Computed values

With HSE06+BSE, we obtain for BaPbHf2O6 (Imm2) a refractive index at λ = 589 nm from the Bethe–Salpeter equation of 2.393.
With HSE06+BSE, we obtain for zinc-blende MgSe (F-43m, #216) a refractive index at λ = 589 nm from the Bethe–Salpeter equation of 2.450. As measured, MgSe (halite type, Fm-3m) has a refractive index of 2.48 (at 589 nm).
With HSE06+BSE, we obtain for tetragonal MgO (P4₂/mnm, #136) (under uniaxial strain of -1.5% in the [110] direction) a refractive index at λ = 589 nm from the Bethe–Salpeter equation of 1.817. As measured, unstrained MgO (Fm-3m) has a refractive index of 1.736 (mean index).
With HSE06+BSE, we obtain for triclinic SnHfSiGeO₇ (P1, #1) a refractive index at λ = 589 nm from the Bethe–Salpeter equation of 2.197.
Calculations on monoclinic YGa₂AlN₄ (Pm, #6) with HSE06+BSE yield a refractive index at λ = 589 nm from the Bethe–Salpeter equation of 2.537.
With HSE06+BSE, we obtain for diamond (C) (under uniaxial strain of -1.5% in the [110] direction) a refractive index at λ = 589 nm from the Bethe–Salpeter equation of 2.511. Measurements on unstrained C (diamond, Fd-3m) find a refractive index of 2.41 (at 600 nm).
With HSE06+BSE, we obtain for orthorhombic GeSiO₄ (Cmmm, #65) ((001) plane strained biaxially by -2%) a refractive index at λ = 589 nm from the Bethe–Salpeter equation of 1.939.
Calculations on high-temperature hexagonal BaAl₂O₄ (under uniaxial strain of +3% in the [0001] direction) with HSE06+BSE yield a refractive index at λ = 589 nm from the Bethe–Salpeter equation of 1.792. Experiment gives unstrained BaAl2O4 (P63) a refractive index of 1.683 (at 589 nm).
With HSE06+BSE, we obtain for orthorhombic CdBeSSe (Pmn2₁, #31) ((001) plane strained biaxially by +0.8%) a refractive index at λ = 589 nm from the Bethe–Salpeter equation of 2.682.
With HSE06+BSE, we obtain for orthorhombic Al₄GeHfO₁₀ (Amm2, #38) (under 5 GPa pressure) a refractive index at λ = 589 nm from the Bethe–Salpeter equation of 1.886.
With HSE06+BSE, we obtain for rhombohedral LaBiAl₂O₆ (R3, #146) ((0001) plane strained biaxially by +1%) a refractive index at λ = 589 nm from the Bethe–Salpeter equation of 2.389.
With HSE06+BSE, we obtain for normal spinel MgAl₂O₄ ((111) plane strained biaxially by -0.8%) a refractive index at λ = 589 nm from the Bethe–Salpeter equation of 1.772. In the lab, MgAl2O4 (spinel, Fd-3m) shows a refractive index of 1.727 (at 589 nm, depends strongly on impurities).
Calculations on rhombohedral InAlS₃ (R3c, #161) (under uniaxial strain of -4.5% in the [0001] direction) with HSE06+BSE yield a refractive index at λ = 589 nm from the Bethe–Salpeter equation of 3.029.
Calculations on tetragonal GaAl₃N₄ (P-4m2, #115) (-3.6% biaxial strain in (001), no Poisson relaxation) with HSE06+BSE yield a refractive index at λ = 589 nm from the Bethe–Salpeter equation of 2.216.
With HSE06+BSE, we obtain for trigonal CsTl₂I₃ (P-3m1, #164) a refractive index at λ = 589 nm from the Bethe–Salpeter equation of 2.447.
With HSE06+BSE, we obtain for tetragonal BaNb₂O₆ (P4/mmm, #123) a refractive index at λ = 589 nm from the Bethe–Salpeter equation of 2.590.
With HSE06+BSE, we obtain for monoclinic Al₂Si₂O₇ (C2/m, #12) a refractive index at λ = 589 nm from the Bethe–Salpeter equation of 1.774. In experiments on Al2Si2O7 (high-pressure phase), the refractive index is 1.757 (at 589 nm, mean index, synthesised above about 100 kbar, possible OH content).
With HSE06+BSE, we obtain for rhombohedral PbHfO₃ (R3m, #160) (-2.25% biaxial strain in (0001), no Poisson relaxation) a refractive index at λ = 589 nm from the Bethe–Salpeter equation of 2.591.
With HSE06+BSE, we obtain for orthorhombic GaAl₇N₈ (Cmmm, #65) (+2% biaxial strain in (001), no Poisson relaxation) a refractive index at λ = 589 nm from the Bethe–Salpeter equation of 2.399.
Calculations on ScInAl2N4 (P2/m) (at 4 GPa) with HSE06+BSE yield a refractive index at λ = 589 nm from the Bethe–Salpeter equation of 2.664.
Calculations on rhombohedral Mg₂SSe (R-3m, #166) with HSE06+BSE yield a refractive index at λ = 589 nm from the Bethe–Salpeter equation of 2.589.
Calculations on tetragonal Ba₂ScO₃Cl (P4/nmm, #129) with HSE06+BSE yield a refractive index at λ = 589 nm from the Bethe–Salpeter equation of 2.056.
With HSE06+BSE, we obtain for cubic CaSiO3 perovskite (Pm-3m) (+4.5% biaxial strain in the (110) plane, other dimensions held) a refractive index at λ = 589 nm from the Bethe–Salpeter equation of 1.975. Experiment gives unstrained CaSiO3 (wollastonite, triclinic, P-1) a refractive index of 1.63 (at 589 nm, mean index).
Calculations on rhombohedral NaInO₂ (R3m, #160) with HSE06+BSE yield a refractive index at λ = 589 nm from the Bethe–Salpeter equation of 2.055.